First-principles data

Sr₂LaNbO₆ (space group C2/m), in the unit cell of Ba₂LaNbO₆
functional: mBJ
calculated smallest direct gap: 4.157 eV

Co2Cu3Au3 (space group P2/m)
functional: MACE-MPA-0 (machine-learned potential)
volume: 14.3 Å³ per atom

γ-GeTe (space group Pnma), at 4 GPa
functional: mBEEF
density of states within about 0.4 eV of the Fermi level: 0.160 states/eV per atom

Pb₂Mg₂SSe₃ (space group P4mm), at a pressure of 6 GPa
functional: HSE06
volume: 22.5 Å³ per atom

C₂As₂F₁₂N₂Te₄ (space group P2₁/c)
functional: LDA
remark: doubtful
hole mass (harmonic mean over directions): 4.667 m_e

HfZr₂VN₄ (space group C2), non-spin-polarized
functional: r²SCAN
density of states within about 0.4 eV of the Fermi level: 0.451 states/eV per atom
energy relative to the ferromagnetic start: 548.1 meV per V atom

C₁₆H₁₁IO (space group P1)
functional: rVV10
volume: 10.8 Å³ per atom

In₃GaPAs₃ (space group P3m1), +0.75% biaxial strain parallel to (0001)
functional: PBE0
calculated band gap: 1.14 eV

SnHg2Zn2S5 (space group C2221)
functional: GGA-PBEsol
formation energy: -0.38 eV per atom

MnFe₂Pd₂Ni₇ (space group Pmm2), -1.5% biaxial strain parallel to (001)
functional: GGA-PBEsol
volume: 11.3 Å³ per atom

NiVO₄ (space group P2/c)
functional: r2SCAN-L
calculated band gap: 0.00 eV

Fe₆CoPt₂Ni₃ (space group P4mm)
functional: PET-OMat-S (machine-learned potential)
lowest optical phonon at the zone centre (negative if imaginary): 47.94 cm⁻¹